DFT results

YbCmSe3 in Cmcm by r2SCAN+rVV10 => net magnetic moment 6.14 μB per formula unit, net magnetization 0.56 T, spin polarization of the density of states at the Fermi level 73 %
FeCo in Cmmm by r2SCAN meta-GGA => product of resistivity and electron mean free path along the least favourable axis 8.90 ×10⁻¹⁶ Ω m², transport spin polarization P_t 68 %
C11H11ClN4O2 in Cc by r2SCAN+rVV10 => atomic volume 10 Å³/atom
orthorhombic Sr4Pd5ZnP6 in Immm by r2SCAN meta-GGA => number of electrons in occupied 4d states per Pd atom 9.3, centroid of the occupied Pd 4d PDOS (E_F = 0) -3.48 eV, number of electrons in occupied 3d states per Zn atom 10, centroid of the occupied Zn 3d PDOS (E_F = 0) -7.87 eV, number of electrons in occupied 3p states per P atom 4.1, centroid of the occupied P 3p PDOS (E_F = 0) -3.79 eV
orthorhombic Ba2TmCu3O7 by HSE06 hybrid DFT (remark: 4f moments left out) => max abs(m) in Cu atomic spheres 0.65 μB
tetragonal HfAg4Zn5 in P4/mmm by r2SCAN meta-GGA => interband contribution to ε_2 at 3 eV 12, interband contribution to ε_2 at 5 eV 5.2
tetragonal NiScTeO6 in P42nm by r2SCAN+U => effective hole mass parallel to the ab plane 1.8 m₀, hole effective mass along the c axis 2.3 m₀
Y3RhPd2In3 in P-62m by r2SCAN meta-GGA => shear elastic modulus 25.6 GPa, E 70.6 GPa, negative ratio of transverse to axial strain 0.38, ρ 7.91 g/cm3, bulk modulus (K) 96.7 GPa, universal elastic anisotropy index 0.95